According to RPBE//rev-vdW-DF2, the step Si$_{3}$H$_{8}$* + Br* -> SiH$_{3}$SiH$_{2}$SiH$_{2}$* + HBr* over Sc/Si-terminated ScSi(010), axes c < a < b (remark: no saddle, and the path may rise further) has an E$_{a}$ along the proposed path (from separately adsorbed reactants) of 2.94 eV.

According to RPBE//rev-vdW-DF2, AlF_ads + H_ads → Al_ads + HF_ads on the (111) surface of platinum (remark: no saddle, and the path may rise further; the top lies below the separated reactants or products) has an E$_{a}$ along the proposed path (from separately adsorbed reactants) of 2.20 eV.

According to r2SCAN+rVV10//rev-vdW-DF2, the elementary step acac* + HCOOH* -> Hacac* + HCOO* on the Cu(111) surface (Hacac: acetylacetone (enol), acac: acetylacetonate) (remark: the same calculation in rev-vdW-DF2 missed its lab check; no saddle, as the path falls straight to the products; the top lies below the separated reactants or products) has an E$_{a}$ along the proposed path (from separately adsorbed reactants) of -0.11 eV.